Ni grain-boundary diffusion in the (10-12)[1-210] symmetric tilt GB of HCP Ru | DFT (r2SCAN) (remark: this method missed its lab check) | energy of Ni in the substitutional position above its ground-state configuration there: 0.00 eV | substitutional nickel–ruthenium vacancy pair energy relative to the most stable nickel state there: 1.40 eV | energy of interstitial or interstitialcy Ni above the most favourable Ni configuration there: 3.16 eV